First-principles data

Formula, Symmetry, System, Method, Remark, Result, observed
CdCo2F6, P-31m, "(10-10) surface, 9.0 Å film", HSEsol, -, computed VBM–CBM gap 3.8 eV, -
La₂PtGa, P2₁/m, "(010) facet, 8.6 Å film", DFT-PBEsol, -, workfunction 3.1 eV, -
TaPd2, Immm, "Sb substituting for Ta, 1 in 9", DFT-HSE06, doubtful: it includes the strain energy of another functional's geometry, substitutional energy 0.4 eV, -
Sr₃CuSn₃, P1̄, "neutral point defect V_Sn (next to 3 Cu), 28-atom cell", optPBE-vdW, -, electronic DOS in a window of about ±0.4 eV centered on the Fermi energy 0.363 states/eV per atom, -
γ′-gallium selenide, R3̄m, "sheet, 3 layers", PBEsol+D3(BJ), -, E_vac − E_VBM 5.2 eV, GaSe (phase not stated): ionisation energy = 5.4 eV
Hf₂TaNbC₄, R3̄m, "neutral point defect V_Ta, 32-atom cell", DFT-PBEsol, "doubtful: the average over energy may be far from the value at the Fermi level itself, and can even change the other way", electronic DOS in a window of about ±0.4 eV centered on the Fermi energy 0.304 states/eV per atom, -
MgIn2Po4, I-4, "neutral In vacancy (site 2 of 2), 35-atom cell, from the pure elements", LAK, doubtful: it includes the strain energy of another functional's geometry, energy of formation 2.4 eV, -
FePd₂SeS, Ima2, -, DFT-PBEsol, -, S–neighbour distance averaged over the 7 closest atoms 2.471 angstrom, -
orthorhombic CaTiO3, Pnma, "Bi substituting for Ca, 12.5% Bi", DFT-PBEsol, doubtful, net spin magnetic moment per cell 0.158 μB; maximum local spin moment 0.018 μB, -
Mn, Pm-3n, "(110) surface, 8.5 Å film", SOGGA, doubtful, workfunction 4.2 eV, Mn (I-43m): work function = 4.1 eV (photoelectric)
TiNb₂Si₃Ge₃, C2, -, DFT-HSE06, -, volume per atom 15 Å³ per atom, -
Au₈ZnAl₂, P1̄, "(001) facet, 19.8 Å film", DFT-r2SCAN, "doubtful: the cells may differ in a second way, such as a distortion that only some of them made, so their differences needn't come from the stated change", electronic DOS in a window of about ±0.2 eV centered on the Fermi energy 0.290 states/eV per atom, -